Calculated properties

Be(OH)F (Pmn21), gap: G0W0 / the Bethe-Salpeter equation (on r²SCAN's bands, from G0W0's gap) / computed photon energy of the first bright exciton (counted from G0W0's gap): 9.16 eV
K2S3 (Cmc21), gap: G0W0 / the Bethe-Salpeter equation (on r²SCAN's bands, from G0W0's gap) / computed photon energy of the first bright exciton (counted from G0W0's gap): 3.22 eV
Si(NH2)F3 (C2221), gap: G0W0 / the Bethe-Salpeter equation (on r²SCAN's bands, from G0W0's gap) / computed photon energy of the first bright exciton (counted from G0W0's gap): 10.22 eV
Si(OH)2F2 (P21/c), gap: G0W0 / the Bethe-Salpeter equation (on r²SCAN's bands, from G0W0's gap) / computed photon energy of the first bright exciton (counted from G0W0's gap): 9.74 eV
K2Si2O5 (Cc), gap: G0W0 / the Bethe-Salpeter equation (on r²SCAN's bands, from G0W0's gap) / computed photon energy of the first bright exciton (counted from G0W0's gap): 6.81 eV
GeO2 (I-4m2), gap: G0W0 / the Bethe-Salpeter equation (on r²SCAN's bands, from G0W0's gap) / computed photon energy of the first bright exciton (counted from G0W0's gap): 6.26 eV
LiGaCl4 (I-4), gap: G0W0 / the Bethe-Salpeter equation (on r²SCAN's bands, from G0W0's gap) / computed photon energy of the first bright exciton (counted from G0W0's gap): 6.20 eV
Na3Li2Ge2S5 (P-1), gap: G0W0 / the Bethe-Salpeter equation (on r²SCAN's bands, from G0W0's gap) / computed photon energy of the first bright exciton (counted from G0W0's gap): 3.02 eV
ordered Na0.5Li0.5BeF3 (C2/c), gap: G0W0 / the Bethe-Salpeter equation (on r²SCAN's bands, from G0W0's gap) / computed photon energy of the first bright exciton (counted from G0W0's gap): 11.46 eV
vacancy-ordered double perovskite Rb2ZrCl6, gap: G0W0 / the Bethe-Salpeter equation (on r²SCAN's bands, from G0W0's gap) / computed photon energy of the first bright exciton (counted from G0W0's gap): 4.97 eV
GeSO4 (Pnma), gap: G0W0 / the Bethe-Salpeter equation (on r²SCAN's bands, from G0W0's gap) / computed photon energy of the first bright exciton (counted from G0W0's gap): 6.66 eV
NaInSi2O6 (C2/c), gap: G0W0 / the Bethe-Salpeter equation (on r²SCAN's bands, from G0W0's gap) / computed photon energy of the first bright exciton (counted from G0W0's gap): 6.53 eV
K3Si3B2O10Cl (P21212) / the Bethe-Salpeter equation (on r²SCAN's bands, from G0W0's gap) / computed photon energy of the first bright exciton (counted from G0W0's gap): 7.85 eV
LuSbO3 (R3m), gap: G0W0 / the Bethe-Salpeter equation (on r²SCAN's bands, from G0W0's gap) / computed photon energy of the first bright exciton (counted from G0W0's gap): 4.97 eV
Cs2GeP2O7 (Pba2), gap: G0W0 / the Bethe-Salpeter equation (on r²SCAN's bands, from G0W0's gap) / computed photon energy of the first bright exciton (counted from G0W0's gap): 5.86 eV
K2CdGe2F12 (P-4), gap: G0W0 / the Bethe-Salpeter equation (on r²SCAN's bands, from G0W0's gap) / computed photon energy of the first bright exciton (counted from G0W0's gap): 8.14 eV
S3O8 (Cm), gap: G0W0 / the Bethe-Salpeter equation (on r²SCAN's bands, from G0W0's gap) / computed photon energy of the first bright exciton (counted from G0W0's gap): 5.54 eV
Rb2SBr6 (Fm-3m), gap: G0W0 / the Bethe-Salpeter equation (on r²SCAN's bands, from G0W0's gap) / computed photon energy of the first bright exciton (counted from G0W0's gap): 2.41 eV
Mg2GeS2Cl2 (P21/m), gap: G0W0 / the Bethe-Salpeter equation (on r²SCAN's bands, from G0W0's gap) / computed photon energy of the first bright exciton (counted from G0W0's gap): 2.51 eV
CsB(OH)4·2H2O (C2), gap: G0W0 / the Bethe-Salpeter equation (on r²SCAN's bands, from G0W0's gap) / computed photon energy of the first bright exciton (counted from G0W0's gap): 7.84 eV
MgWO4 (C2/m), gap: G0W0 / the Bethe-Salpeter equation (on r²SCAN's bands, from G0W0's gap) / computed photon energy of the first bright exciton (counted from G0W0's gap): 5.52 eV
RbLi2Br3 (Immm) / the Bethe-Salpeter equation (on r²SCAN's bands, from G0W0's gap) / computed photon energy of the first bright exciton (counted from G0W0's gap): 6.49 eV
LiTaO2F2 (I-4m2), gap: G0W0 / the Bethe-Salpeter equation (on r²SCAN's bands, from G0W0's gap) / computed photon energy of the first bright exciton (counted from G0W0's gap): 4.90 eV
Rb2Ge2O5 (C2/c) / the Bethe-Salpeter equation (on r²SCAN's bands, from G0W0's gap) / computed photon energy of the first bright exciton (counted from G0W0's gap): 5.50 eV